First-principles data

r²SCAN gives the (11-20) surface of Sn3SeTe2 (space group P-3m1) (4.5 Å film) a computed smallest valence-to-conduction band gap at the same k-point of 1.299 eV.

PBE predicts that YSc2InN4 (space group I-4m2, no. 119) has an a of 4.680 Å and a unit-cell parameter c of 9.334 Å.